DFT results

* Pb$_{4}$CaSe$_{5}$ (I4/mmm, tetragonal), temperature: 300: Boltzmann equation in r²SCAN+rVV10 r2SCAN BTE lattice thermal conductivity at 300 K, averaged over x, y and z 1.55 W/(m·K), lowest principal lattice thermal conductivity at 300 K from the phonon Boltzmann equation with r2SCAN force constants 1.12 W/(m·K), max-to-min anisotropy ratio of the phonon thermal conductivity at 300 K from r²SCAN BTE calculations 1.58, average phonon linewidth-to-frequency ratio at 300 K from the Boltzmann transport equation with r2SCAN 6.24 %, proportion of κ$_{L}$ due to wave-like phonon tunnelling at 300 K (Boltzmann equation, r2SCAN) 13.32 %
* ScCaB$_{3}$O$_{7}$ (P2$_{1}$, monoclinic), temperature: 300: Boltzmann equation in r²SCAN r2SCAN BTE lattice thermal conductivity at 300 K, averaged over x, y and z 11.49 W/(m·K), r2SCAN phonon thermal conductivity κ$_{ph}$ in the direction of poorest heat conduction at 300 K 10.9 W/(m·K), max-to-min anisotropy ratio of the phonon thermal conductivity at 300 K from r²SCAN BTE calculations 1.11, average phonon linewidth-to-frequency ratio at 300 K from the Boltzmann transport equation with r2SCAN 1.09 %, proportion of κ$_{L}$ due to wave-like phonon tunnelling at 300 K (Boltzmann equation, r2SCAN) 5.07 %
* double perovskite Sr2AlTaO6 (Fm-3m), temperature: 300: Boltzmann equation in r²SCAN r2SCAN BTE lattice thermal conductivity at 300 K, averaged over x, y and z 9.20 W/(m·K), lowest principal lattice thermal conductivity at 300 K from the phonon Boltzmann equation with r2SCAN force constants 9.20 W/(m·K), max-to-min anisotropy ratio of the phonon thermal conductivity at 300 K from r²SCAN BTE calculations 1.00, average phonon linewidth-to-frequency ratio at 300 K from the Boltzmann transport equation with r2SCAN 1.85 %, proportion of κ$_{L}$ due to wave-like phonon tunnelling at 300 K (Boltzmann equation, r2SCAN) 7.86 %
* PdGe$_{2}$O$_{6}$ (P4$_{2}$/mnm, tetragonal), temperature: 300, grain: 20: Boltzmann equation in r²SCAN r2SCAN BTE lattice thermal conductivity at 300 K, averaged over x, y and z 39.27 W/(m·K), lowest principal lattice thermal conductivity at 300 K from the phonon Boltzmann equation with r2SCAN force constants 33.03 W/(m·K), max-to-min anisotropy ratio of the phonon thermal conductivity at 300 K from r²SCAN BTE calculations 1.57, average phonon linewidth-to-frequency ratio at 300 K from the Boltzmann transport equation with r2SCAN 0.71 %, proportion of κ$_{L}$ due to wave-like phonon tunnelling at 300 K (Boltzmann equation, r2SCAN) 1.49 %, mean phonon thermal conductivity κ$_{ph}$ at 300 K and 20 nm grain size calculated with the r2SCAN functional 10.9 W/(m·K)